Simulation summary

Mg3Nb2O8 (magnesium niobium oxide) [Cmce], Co-on-Mg substitution, 8e site (0.25, 0.13, 0.25) by r2SCAN with HSE06 band edges -> unpaired electrons (charge +2) 1, unpaired electrons (charge +1) 0.00, unpaired electrons (charge 0) 3, unpaired electrons (charge -1) 2, unpaired electrons (charge -2) 1, unpaired electrons (charge -3) 0.00
germanium dioxide [Pna2_1], (010) surface plane, O termination above Ge, O and O by r2SCAN -> outer atoms move out from slab middle (O) -0.02 Å
Eu2Rh5B4 (europium rhodium boride) [Fmmm], (111) surface plane, Rh termination above Eu by r2SCAN -> work function 3.46 eV
HZO [Pc], Al-on-Zr substitution neighboring an Y-on-Hf substitution, chemically ordered alloy by r2SCAN -> binding energy (positive if they attract) (Al_Zr(0) + Y_Hf(0) → Al_Zr–Y_Hf(0)) 0.84 eV, binding energy (positive if they attract) (Al_Zr(-1) + Y_Hf(-1) → Al_Zr–Y_Hf(-2)) -0.01 eV
X1-LSO, missing O atom, 4e site (0.4, 0.7, 0.5) by r2SCAN with HSE06 band edges (remark: further charges may be stable) -> zero phonon line (electron capture at charge +1) 3.40 eV, relaxation energy (electron capture at charge +1) 1.32 eV, mean phonon energy (electron capture at charge +1) 67 meV, lower bound on the Huang Rhys factor (electron capture at charge +1) 19.6, classical barrier to nonradiative capture (electron capture at charge +1) 0.82 eV, emission peak if radiative (electron capture at charge +1) 2.08 eV
Sr6FeIr2O12 [C2/m], (110) surface, ending in half a plane of O over Sr, O and FeO and, on the other side, ending in half a plane of O over Sr, O, IrO, O, Sr, O, Sr, O and IrO by r2SCAN -> mean surface energy 1.08 J/m², mean tensile surface stress averaged over directions 1.2 N/m
Sr3CaIr2O9 (strontium calcium iridium oxide) [P2_1/c], (100) surface plane, half a layer of Ca termination above O and Sr by r2SCAN -> surface energy 1.33 J/m2
monoclinic HfO2 [P21/c], Ca on Hf's site next to Ti on Hf's site by HSE06 -> metastable transition level above valence band (-1/-2) 1.04 eV, metastable transition level below conduction band (-1/-2) 4.65 eV